Calculated properties

At the DFT (PBEsol) level, a Zn atom occupying a Ga lattice site in BaMnGa₃ (P4/mmm, #123) (site fraction 1/18) (remark: doubtful) shows a net spin magnetization integrated over the cell of 0.000 μB and a maximum site-projected spin moment of 0.903 μB.